GaN, N–Al defect pair (Nᵢ–Al_Ga), charge +1, Cs symmetry, local vibrational mode: the 3rd highest of 6 by DFT (r2SCAN) (remark: may lie within the host's longitudinal optical band) => mode frequency (harmonic) 760 cm⁻¹
α-cristobalite SiO2(101) with 4.9 single silanols per nm², band of the O-H stretch of weakly hydrogen-bonded OH bonded to Hf and Si (one mode per cell) at the reacting site after the step O-HfCl3* + tBuOH → O-HfCl2(OtBu)* + HCl (earlier: HfCl4 binds at O-H and loses Cl as HCl), 1.6 nm² cell by DFT (PBEsol) (remark: such values missed their lab check in r2SCAN+rVV10; the product may have lower forms) => harmonic normal-mode frequency 3437 cm⁻¹
Ir(111) + 1/4 ML O (fcc hollows, 2×2), band of the bend of CH bonded to two C and Pt (mixed with the C-C stretch of CH bonded to two C and Pt; the 3rd highest in wavenumber of 6 such; one mode per cell) at the reacting site after the step Pt(MeCp)Me3 → C9H15Pt* + H* (Pt(MeCp)Me3 dissociates at a C-H bond of the ring's methyl), 1.0 nm² cell by r2SCAN+rVV10 (remark: such values missed their lab check in r2SCAN+rVV10; the product may have lower forms) => harmonic normal-mode frequency 1098 cm⁻¹
amorphous InGaZnO4 with 6.9 OH per nm², band of the symmetric Si-Cl stretch of Cl bonded to Si (mixed with the skeletal bend at Si bonded to Cl, two O and Si; one mode per cell) at the reacting site after the step O-H* + O-Si(SiCl3)Cl2* → (O)2Si(SiCl3)Cl* + HCl (earlier: Si2Cl6 binds at O-H and loses Cl as HCl; SiCl3 = trichlorosilyl), 1.2 nm² cell by r2SCAN+rVV10 (remark: such values missed their lab check in r2SCAN+rVV10; one small patch, and a learned potential made the glass; the product may have lower forms; less sure, as it couples to atoms that were held) => harmonic normal-mode frequency 426 cm⁻¹, harmonic vibrational frequency upon H-to-D isotopic substitution 434 cm⁻¹
hydroxylated monoclinic HfO2(-111), with 2.3 terminal OH and 2.3 bridging OH per nm², band of the scissor of CH2 bonded to two C (one mode per cell) at the reacting site after the step O-H* + Ru(EtCp)(dmpd) → O-Ru(EtCp)* + Hdmpd (dmpd = 2,4-dimethylpentadienyl), 1.3 nm² cell by r2SCAN+rVV10 (remark: such values missed their lab check in r2SCAN+rVV10; the product may have lower forms) => harmonic normal-mode frequency 1454 cm⁻¹
clean Mo(110) surface, band of the rock of CH3 bonded to Ga and Mo (the higher in wavenumber of 2 such; one mode per cell) at the reacting site after the step GaMe3 → GaMe2* + Me*, 1.1 nm² cell by r2SCAN+rVV10 (remark: such values missed their lab check in r2SCAN+rVV10; the product may have lower forms) => harmonic normal-mode frequency 664 cm⁻¹, harmonic vibrational frequency upon H-to-D isotopic substitution 500 cm⁻¹
β-Si₃N₄(0001) with OH and NH coverages of 6.0 and 6.0 nm⁻², gain peak (mostly the N-H stretch of weakly hydrogen-bonded NH bonded to two Si) in the infrared difference spectrum (after less before, reacting groups only, field normal to the surface, 20 cm-1 line width) of the step O-H* + SiMe3(NMe2) → O-SiMe3* + HNMe2, 1.5 nm² cell by r2SCAN+rVV10 (remark: such values missed their lab check in r2SCAN+rVV10; the product may have lower forms) => harmonic normal-mode frequency 3529 cm⁻¹
clean Ru(0001) surface, band of the in-plane vibration of H bonded to three Ru (the higher in wavenumber of 2 such; one mode per cell) at the reacting site after the step SiHMe3 → SiMe3* + H*, 1.0 nm² cell by r2SCAN+rVV10 (remark: such values missed their lab check in r2SCAN+rVV10; the product may have lower forms) => harmonic normal-mode frequency 856 cm⁻¹, harmonic vibrational frequency upon H-to-D isotopic substitution 605 cm⁻¹